According to r²SCAN, tetragonal OsBeGe [P4/nmm] has a formation energy per atom of -0.08 eV per atom.
At the r2SCAN+rVV10 level, orthorhombic B3C2N2F3 [Amm2] shows a calculated band gap of 1.26 eV.
At the r²SCAN level, SrB2S4 [I422] (temperature: 300) shows a proportion of heat-carrying phonon scattering due to four-phonon interactions in an r2SCAN BTE calculation at 300 K of 8 % and a phonon mean free path at 50% cumulative lattice thermal conductivity at 300 K (BTE, r2SCAN) of 28.2 nm.
According to r2SCAN, for the best-conducting or the mean polarisation, SnNbSe2 [P-6m2] has an energy ħω_pl of the lowest plasma resonance (highest-conductivity or mean polarisation) of 19.35 eV.
At the HSE level, monoclinic Mg2V2O7 (magnesium pyrovanadate) [C2/m] shows a calculated band gap of 4.00 eV.
According to r2SCAN+rVV10, monoclinic PdGeS3 [C2/m] (remark: without LO-TO splitting) has a highest optical phonon frequency at Γ of 429 cm^-1.
At the r2SCAN+D4 level, Cd6Se5Br2 [I-4m2] shows a magnetic moment of 0.00 μB per atom.
At the r²SCAN level, orthorhombic CsMgTaO4 [Pna21] shows a magnetic moment of 0.00 μB per atom.
At the GGA-PBEsol level, rhombohedral HfZr2N3 [R-3m] shows an intrinsic resistivity at 300 K of 26.0 uOhm cm.
At the r²SCAN level, 1T-iridium ditelluride shows a D_calc of 9.88 g/cm3, an E_hull (compound itself excluded from the hull) of 37 meV/atom, a crystal binding energy relative to isolated atoms of 4.20 eV per atom and a DOS(EF) of 0.60 per eV per atom. Measurements on IrTe2 (P-3m1) find a density of 10.3 g/cm³ (X-ray density).
According to r2SCAN+rVV10, tetragonal NdPd2As2 [I4/mmm] has a max. plasma freq. of 4.94 eV and a ratio of the largest to the intermediate principal plasma frequency of 1.2.
At the r²SCAN level, Ba4GeTe2 [I-42d] shows a formation energy per atom of -1.47 eV per atom.
According to r²SCAN, trigonal NaSrAg2As2 [P-3m1] has an average volume per atom of 23.6 A^3/atom.
According to r²SCAN, cubic Tl2SiF6 (thallium(I) hexafluorosilicate) [Fm-3m] has an average volume per atom of 16.7 A^3/atom.
According to r2SCAN+rVV10, orthorhombic BiTh2AsN2 [Amm2] has a formation energy per atom of -1.52 eV per atom.
At the HSE level, monoclinic HgZnI4 [C2/c] shows a calculated band gap of 2.54 eV.
At the r2SCAN+rVV10 level, trigonal Cs2LiRhCl6 [P-3m1] shows a D_calc of 3.75 g/cm3, an E_hull (compound itself excluded from the hull) of -32 meV/atom and a crystal binding energy relative to isolated atoms of 3.51 eV per atom.
At the r²SCAN level, Hg2AuSbF6 [R3] shows a D_calc of 8.81 g/cm3, an E_hull (compound itself excluded from the hull) of 49 meV/atom, a crystal binding energy relative to isolated atoms of 2.99 eV per atom and a DOS(EF) of 0.07 per eV per atom.
At the r2SCAN+rVV10 level, trigonal CaY2BiPo2 [P-3m1] shows an average volume per atom of 32.2 A^3/atom.
At the HSE level, NiSi3P4 [I-42m] shows a calculated Eg (direct) of 1.00 eV.
At the HSE level, NaBiSe2 [I41/amd] shows a calculated band gap of 0.91 eV.
At the r²SCAN level, rhombohedral Tl2HfF6 [R3m] shows a formation energy per atom of -3.11 eV per atom.
According to r²SCAN, cubic ScCoH3 [Pm-3m] has a magnetic moment of 0.00 μB per atom.
According to rVV10, kawazulite (Bi2Te2Se) has a magnetic moment of 0.00 μB per atom.
At the G0W0 with spin-orbit coupling level, α-As2Te3 [C2/m] shows a calculated band gap of 0.67 eV. Measurements on As2Te3 (C2/m) find a band gap of 1.0 eV (298 K).
According to r2SCAN+rVV10, rhombohedral InAsTe3 [R3m] has a formation energy per atom of -0.18 eV per atom.
According to r²SCAN, tetragonal CaPd2Al2 [I4/mmm] has a magnetic moment of 0.00 μB per atom.
According to r²SCAN, hexagonal Ni3Pd3Si2P [P-62m] has a formation energy per atom of -0.59 eV per atom.
At the HSE level, tetragonal La2CuTaN4 [P4/mmm] shows a calculated band gap of 0.66 eV.
According to r²SCAN, Ni2Ge [Pnma] has a fraction of incident solar radiation absorbed by a flat surface of 43 %, a localised surface plasmon Q factor (−ε1/ε2) for 633 nm light of 0.09, a power reflection coefficient at 633 nm of 52 %, a luminous transmittance in daylight (10 nm film) of 29 % and a polarization contrast in reflectance at 633 nm of 6 points.
According to r²SCAN, Tc2PH [P63/mmc] has a magnetic moment of 0.00 μB per atom.
At the rev-vdW-DF2 level, monoclinic Ca2SnGe3Te6 [Pm] shows a magnetic moment of 0.00 μB per atom.